formula	symmetry	case	theory	remark	E_f [eV]
tetragonal SrZrPd2	P4/mmm	neutral Pd vacancy, 32-atom supercell, elemental reference states	OFR2	doubtful: it includes the strain energy of another functional's geometry	1.97
trigonal Zr2Ge	P31m	neutral Ge vacancy (site 2 of 2), Ge-rich environment, 27 atoms per supercell	hybrid DFT (HSE06)	doubtful: it includes the strain energy of another functional's geometry	4.18
trigonal ordered AlAs0.25Sb0.75	P3m1	neutral Al vacancy (site 4 of 4), 72-atom supercell, elemental reference states	DFT (r2SCAN)	doubtful	2.62
monoclinic CaPd2P2	P2/m	neutral Ca vacancy, 30-atom supercell, elemental reference states	hybrid DFT (HSE06)	doubtful: it includes the strain energy of another functional's geometry	3.02
tetragonal Ti4RhCo	P4/mmm	neutral Co-on-Ti antisite (next to 4 Co, 1 Rh and 9 Ti), 24-atom supercell, elemental reference states	DFT-LDA	doubtful: it includes the strain energy of another functional's geometry	1.17
monoclinic Na2CdSnO4	P2/m	neutral Sn-on-Cd antisite, 32-atom supercell, elemental reference states	r2SCAN+D3(BJ)	-	1.59
tetragonal FePtPd2	P4/mmm	neutral Pd-on-Fe antisite, 32-atom supercell, elemental reference states	BEEF-vdW	doubtful: it includes the strain energy of another functional's geometry	0.39
Ta2WMoN4	P3m1	neutral Ta-on-Mo antisite, 32-atom cell, from the pure elements	r2SCAN+rVV10	doubtful: it includes the strain energy of another functional's geometry	-1.40
trigonal In2GaTe3	P-3m1	neutral Te-on-Ga antisite, 24-atom supercell, elemental reference states	optB86b-vdW	doubtful: it includes the strain energy of another functional's geometry	0.76
monoclinic ordered AlAs0.5Sb0.5	Cm	neutral Al vacancy (next to 1 Al, 2 As and 4 Sb), 32-atom supercell, elemental reference states	DFT (PBEsol)	-	0.74
triclinic Sr3Zn3Al	P-1	neutral Zn vacancy (next to 1 Al and 1 Zn), 28-atom supercell, elemental reference states	MACE-MPA-0 (machine-learned potential)	-	0.71
tetragonal RhHg2	P4/mmm	neutral Hg-on-Rh antisite, Rh-rich environment, 24 atoms per supercell	r2SCAN+SOC	-	1.10
perovskite-type ScRh3B	-	neutral B vacancy, 35-atom supercell, elemental reference states	hybrid DFT (HSE06)	doubtful: it includes the strain energy of another functional's geometry	1.74
Zn5S2SeTe2	I-4m2	neutral S vacancy, 30-atom cell, from the pure elements	PET-OMat-S (machine-learned potential)	-	3.08
trigonal Hf4SnS7Se3	P3m1	neutral Hf vacancy (site 3 of 4), 45-atom supercell, elemental reference states	HSE06+D3(BJ)	doubtful: it includes the strain energy of another functional's geometry	7.81
tetragonal Zr2Ti2VN5	I4mm	neutral N vacancy (next to 2 Ti and 4 Zr), 50-atom supercell, elemental reference states	SG4	doubtful: it includes the strain energy of another functional's geometry	2.79